Simulation summary

- 1L MoS<sub>2</sub> covered by amorphous Al<sub>2</sub>O<sub>3</sub>, S atom (bonded to 3 Mo at 2.38 to 2.39 Å; 3.1 Å from the defect's centre; 1.6 Å into the monolayer MoS2 from the interface) at S on O's site (charge 0; 1.0 Å into the amorphous Al2O3 from the interface) in a stack: PBEsol ΔSCF on HSE06+D3(BJ) geometries (remark: atoms' shifts narrowly missed their lab check; one small model of the interface) S 2p CLS referenced to the mean line inside the monolayer MoS<sub>2</sub> without the defect -0.05 eV, initial-state part of the S 2p shift (relative to the mean line inside the monolayer MoS2 without the defect) -0.07 eV, final-state (screening) part of the S 2p shift (relative to the mean line inside the monolayer MoS2 without the defect) 0.02 eV
- zincblende ZnS, Ti on the Zn site (Ti<sub>Zn</sub>), charge +2, atom: S with 1 Ti at 2.29 Å and 3 Zn at 2.46 Å, 2.3 Å from the defect: HSE06 ΔSCF on r²SCAN geometries (remark: such values missed their lab check, which had only other elements) S 2p binding energy shift with respect to the pristine bulk 1.22 eV
- monoclinic HfO<sub>2</sub>, defect pair of S on the O site and S on the O site (S<sub>O</sub>–S<sub>O</sub>), charge +2, on the O site with 3 Hf at 2.04 to 2.14 Å, atom: S with 1 S at 2.07 Å and 5 Hf at 2.42 to 3.32 Å, part of the defect: r²SCAN ΔSCF (remark: such values missed their lab check, which had only other elements) ΔE<sub>B</sub>(S 2p) relative to S_O (q = 0) 2.46 eV, initial-state component of the S 2p XPS chemical shift, referenced to sulfur substituting for oxygen in the 0 charge state 2.61 eV, core-hole screening contribution to the S 2p binding-energy shift with respect to substitutional S_O with charge 0 -0.15 eV
- zincblende GaAs, defect pair of Si on the Ga site and S on the As site (Si<sub>Ga</sub>–S<sub>As</sub>), charge 0, atom: S with 3 Ga at 2.34 to 2.35 Å, part of the defect: PBEsol ΔSCF on r²SCAN geometries (remark: such values missed their lab check, which had only other elements; one k-point can split like atoms by about 0.3 eV) ΔE<sub>B</sub>(S 2p) relative to S_As (q = +1) -1.07 eV
- amorphous HfO2 on monolayer WS2, S atom (bonded to 3 W at 2.38 to 2.39 Å; 3.0 Å from the defect's centre; 1.6 Å into the monolayer WS2 from the interface) at an O dangling bond (backed by two Hf) with Cl in place of the O (charge 0; 1.0 Å into the amorphous HfO2 from the interface) in a stack: HSE06 ΔSCF on HSE06+D3(BJ) geometries (remark: atoms' shifts narrowly missed their lab check; one small model of the interface) S 2p core-level shift (CLS) referenced to the same atom in the defect-free cell -0.12 eV
- amorphous HfO2 on monolayer MoS2, S atom (bonded to 3 Hf at 2.48 to 3.02 Å; 0.6 Å from the defect's centre; 0.5 Å into the amorphous HfO2 from the interface) at an O vacancy (charge 0; 1.1 Å into the amorphous HfO2 from the interface) in a stack: PBEsol ΔSCF on HSE06+D3(BJ) geometries (remark: atoms' shifts narrowly missed their lab check; one small model of the interface; includes a wider rearrangement of the stack; atoms move off their sites) S 2p core-level shift (CLS) referenced to the same atom in the defect-free cell -2.02 eV, S 2p core-level shift in the initial-state approximation, with respect to the same atom in the absence of the defect -2.47 eV, S 2p ΔBE, final-state part (with defect minus without, same atom) 0.45 eV
- wurtzite ZnO, defect pair of S on the O site and Na on the Zn site (S<sub>O</sub>–Na<sub>Zn</sub>), charge +1, atom: S with 1 O at 1.73 Å, 2 Zn at 2.29 Å and 1 Na at 2.68 Å, part of the defect: PBEsol ΔSCF on r²SCAN geometries (remark: such values missed their lab check, which had only other elements) ΔE<sub>B</sub>(S 2p) relative to S_O (q = 0) 1.84 eV
- tungstenite (WS<sub>2</sub>) (space group No. 194), defect pair of an interstitial H atom and Nb on the W site (H<sub>i</sub>–Nb<sub>W</sub>), 2H polytype, at the measured lattice, charge 0, atom: S with 2 W at 2.41 Å and 1 Nb at 2.43 Å, 2.4 Å from the defect: r²SCAN ΔSCF (remark: such values missed their lab check, which had only other elements) S 2p binding energy shift with respect to the pristine bulk -0.28 eV, initial-state contribution to the S 2p core-level shift relative to the perfect crystal -0.27 eV, final-state contribution to the S 2p core-level shift relative to the perfect crystal -0.01 eV
- diamond (C), defect pair of an interstitial H atom and S on a lattice site (H<sub>i</sub>–S<sub>C</sub>), charge -1, atom: S with 1 H at 1.28 Å and 4 C at 1.71 to 1.86 Å, part of the defect: r²SCAN ΔSCF (remark: such values missed their lab check, which had only other elements; one k-point can split like atoms by about 0.3 eV) ΔE<sub>B</sub>(S 2p) relative to S_C (q = +2) -7.16 eV, initial-state component of the S 2p XPS chemical shift, referenced to sulfur substituting for carbon in the +2 charge state -6.68 eV, core-hole screening contribution to the S 2p binding-energy shift with respect to substitutional S_C with charge +2 -0.48 eV